With rev-vdW-DF2, we obtain for the elementary step HfF* → Hf* + F* over the Si-terminated (210) surface of HfSi (cell axes b < c < a) (remark: this method missed its lab check) an energy barrier for the surface reaction from the adsorbed initial state of 1.52 eV.

Calculations on the reaction SiH2I2* → SiHI2* + H* on Si-terminated tetragonal WSi2(112) precovered with 9.6 CO per nm² (1.24 nm² cell) with r2SCAN+rVV10//rev-vdW-DF2 (remark: the same calculation in rev-vdW-DF2 missed its lab check on clean surfaces' barriers; the surface itself rearranges; the layer rearranges into a lower form than its reference; an adsorbed state may be short-lived; the layer has a lower arrangement that the search missed; counts from the reactant's rearranged layer; the search may have missed a lower arrangement of the layer; may include a further rebuilding of the surface; the layer is metastable; only an estimate, as no saddle converged; the top lies below the separated reactants or products) yield an energy barrier for the surface reaction from the adsorbed initial state of 1.51 eV.

With r2SCAN+rVV10//rev-vdW-DF2, we obtain for the formation of Ir(CO)3* and Cl* from IrCl(CO)3* on the Al/Ir-terminated IrAl(110) slab with CH3 preadsorbed at a surface density of 5.9 nm⁻² (periodic surface cell of 1.02 square nanometres) (remark: the same calculation in rev-vdW-DF2 missed its lab check on clean surfaces' barriers; the saddle has no imaginary mode on a rigid slab) an energy barrier for the surface reaction from the adsorbed initial state of 0.52 eV and an apparent activation energy relative to the gas-phase reactant of -2.70 eV.

With optB88-vdW//rev-vdW-DF2, we obtain for the elementary reaction cyclo[CH(SiI)CHCHCHCH]_ads → cyclo[CH(Si)CHCHCHCH]_ads + I_ads over Si-terminated ZrSi2(021) (axis setting c < a < b) (remark: the same calculation in rev-vdW-DF2 missed its lab check) an energy barrier for the surface reaction from the adsorbed initial state of 0.18 eV.

With optB88-vdW//rev-vdW-DF2, we obtain for the reaction Ru(hfac)2(CO)2* → Ru(hfac)(CO)2* + hfac* on Ru(0001) precovered with 5.0 O per nm² (1.59 nm² cell, hfac: hexafluoroacetylacetonate) (remark: the same calculation in rev-vdW-DF2 missed its lab check on clean surfaces' barriers; the barrier may be too high, as the path starts above the reactants' lowest state; DFT didn't follow the whole path) an energy barrier for the surface reaction from the adsorbed initial state of 1.16 eV.

With RPBE//rev-vdW-DF2, we obtain for splitting of SiCl(CH3)3* into co-products SiCl(CH3)2* and CH3* on the (111) face of copper (remark: a lower path, on which other bonds change too, may exist; only an estimate, as no saddle converged; the reactant is unbound in this method, so this means little) an energy barrier for the surface reaction from the adsorbed initial state of 2.08 eV.

Calculations on the fragmentation of adsorbed Si2H6 into adsorbed SiH3SiH2 and one hydrogen adatom on the Si-terminated (111) face of C54 TiSi2 precovered with iodine at an areal density of 5.9 atoms/nm² (periodic surface cell of 1.36 square nanometres) with optB88-vdW//rev-vdW-DF2 (remark: the same calculation in rev-vdW-DF2 missed its lab check on clean surfaces' barriers; the layer has a lower arrangement that the search missed; the surface itself rearranges; the layer rearranges into a higher form than its reference, and a lower one may exist) yield an energy barrier for the surface reaction from the adsorbed initial state of 0.76 eV.

With rev-vdW-DF2, we obtain for the reaction SiH3Cl* → SiH2Cl* + H* on Si-terminated Mo3Si(110) precovered with 3.7 N(CH3)2 per nm² (periodic surface cell of 1.35 square nanometres) (remark: this method missed its lab check on clean surfaces' barriers; an adsorbed state may be short-lived; the layer rearranges into a higher form than its reference, and a lower one may exist; the search may have missed a lower arrangement of the layer) an energy barrier for the surface reaction from the adsorbed initial state of 0.30 eV.

With rev-vdW-DF2, we obtain for the surface reaction (CH3)2NNH2* → N(CH3)2* + NH2* on Rh(111) precovered with 1.9 (EtCp)/nm² (periodic surface cell of 1.57 square nanometres) (remark: this method missed its lab check on clean surfaces' barriers) an energy barrier for the surface reaction from the adsorbed initial state of 0.30 eV.

With RPBE//rev-vdW-DF2, we obtain for the reaction Al(N(CH3)2)3* → Al(N(CH3)2)2* + N(CH3)2* on Al/Cu-terminated θ-CuAl2(101) an energy barrier for the surface reaction from the adsorbed initial state of 0.38 eV and an apparent activation energy relative to the gas-phase reactant of -0.33 eV.

With optB88-vdW//rev-vdW-DF2, we obtain for the reaction Ni(iPr-dad)2* → Ni(CH3CH(CH3)NCHCHNC(CH3)CH3)(iPr-dad)* + H* on Al/Ni-terminated NiAl(110) precovered with 8.5 H per nm² (1.64 nm² cell, iPr-dad: 1,4-diisopropyl-1,4-diazabutadiene) (remark: the same calculation in rev-vdW-DF2 missed its lab check on clean surfaces' barriers) an energy barrier for the surface reaction from the adsorbed initial state of 0.84 eV and a transition-state energy relative to that on the clean surface, both referenced to the gas phase of 0.30 eV.

With rev-vdW-DF2, we obtain for the H-transfer step from adsorbed CH3CH2CH2C to the Ir(100) surface, CH3CH2CH2C* → CH3CH2CHC* + H* (remark: this method missed its lab check) an energy barrier for the surface reaction from the adsorbed initial state of 0.64 eV.